DFT results

r2SCAN gives cubic Mn2GaSe4 (space group Fd-3m) an interband ε2 (0.5 eV) of 21, an interband ε2 (0.75 eV) of 13, an interband ε2 (1 eV) of 8.5, an interband ε2 (1.25 eV) of 7.1, an interband ε2 (1.5 eV) of 5.1 and an interband ε2 (2 eV) of 2.5.
r2SCAN+rVV10 gives tetragonal CsBr2F (space group P4/mmm) a shear modulus of 7.0 GPa, a Young's modulus of 18.8 GPa, a Poisson ratio of 0.35, a density of 4.02 g/cm³, a hydrostatic bulk modulus of 19.1 GPa and a universal anisotropy index of 12.
r2SCAN gives Er2Rh3Si (space group R-3m) a unscreened plasma energy of free electrons of 4.52 eV, a least unscreened plasma energy over polarisations of 3.53 eV, a lowest plasmon of 17.20 eV, a plasmonic quality −ε1/ε2 at 633 nm of 0.03, a sunlight absorbed by an opaque piece of 41 % and a daylight through a 10 nm film of 21 %.
r2SCAN gives rhombohedral Ca3PtZn8 (space group R-3m) a volume of 18 Å³ per atom.
HSE06 predicts that orthorhombic Sr2LaGaSe5 (space group Cmc2_1) has a computed least direct gap of 1.95 eV and a computed band gap with spin-orbit coupling of 1.87 eV.
r2SCAN predicts that tetragonal Y3MnGa12 (space group P4/mmm) has an energy of formation of -0.4 eV per atom.
r2SCAN+rVV10 shifted to the HSE06 gap predicts that rhombohedral BiSiTe3 (space group R-3) has a computed onset above band gap of 0.33 eV, an onset of direct absorption at 10 per μm of 1.93 eV, a direct absorption at 589 nm of 17 per μm and an efficiency of an ideal solar cell 0.5 μm thick by direct absorption of 25.5 %.
HSE06 gives monoclinic Ba2PbOs3O12 (space group Cm) a computed least direct gap of 0.58 eV.
r2SCAN gives CrNi5Ir2 (space group Pbam) a magnetisation of 0.42 T and a spin polarisation at Fermi level of -32 %.
r2SCAN+rVV10 predicts that RbAgB2Cl8 (space group R-3) has an electron density of states mass of 1.1 m_e, an effective density of conduction states at 300 K of 2.8e+19 per cm³, a distance to the next conduction band of 1.30 eV, a hole mass of 3.8 m_e, a hole density of states mass of 8.3 m_e and an effective density of valence states at 300 K of 6e+20 per cm³.
r2SCAN+rVV10 gives monoclinic La4AuAsS2 (space group P2/m) a computed band gap with spin-orbit coupling of 0.00 eV.
r2SCAN predicts that U2MnC3 (space group Immm) has a volume of 13 Å³ per atom.